Pt2Ge2TeS [P21], at 10 GPa | PET-OMAD-S (machine-learned potential) | lowest optical phonon at the zone centre (negative if imaginary) 85.59 cm⁻¹
Mg$_3$Ru$_2$Ag [P4/mmm] | BEEF-vdW | volume 16.9 Å³/atom
Ca$_2$SnO$_4$ [Pbam], -1.5% biaxial strain in the (001) plane | PET-MAD-S 1.6 (machine-learned potential) (remark: without LO-TO splitting) | highest zone-center phonon frequency 628 cm-1
Mg$_3$TaN$_3$ [Cmcm] | MACE-MPA-0 (machine-learned potential) (remark: without LO-TO splitting) | highest zone-center phonon frequency 786 cm-1
BiMoN3 [Cmcm], -1% biaxial strain in the (001) plane | HSE06 | calculated smallest direct gap 1.815 eV | energy relative to the unstrained cell 1.900 meV/atom | mean in-plane stress, positive in tension -2.188 GPa
AgCuTl$_2$Te$_4$ [I$\bar{4}$] | PBEsol | shear modulus (Hill average) 14.23 GPa | Young's modulus (Hill average) 38.45 GPa | elastic constant C11 53.84 GPa | elastic constant C12 37.62 GPa | elastic constant C13 37.27 GPa | elastic constant C33 55.65 GPa
TaSb2N3 [P4/mmm] | HSE06 | formation energy 0.81 eV/atom
CaLiScIn [F$\bar{4}$3m], on the lattice of CaMgScIn | r2SCAN | mean distance to the nearest neighbour 3.203 Å | mean distance from the Li site to its 8 nearest neighbours 3.203 Å
MgCd7S8 [P3m1] | DSH | calculated band gap 3.02 eV
SrCa$_3$S$_4$ [P4/mmm], +0.75% uniaxial strain along [110] | PBEsol | volume 23.6 Å³/atom
GaAl3AsSb3 [Amm2], at 1 GPa | PBE0 | calculated band gap 1.21 eV
Ca$_3$NF$_3$ [P2$_1$/m] | RS-DDH | calculated smallest direct gap 4.639 eV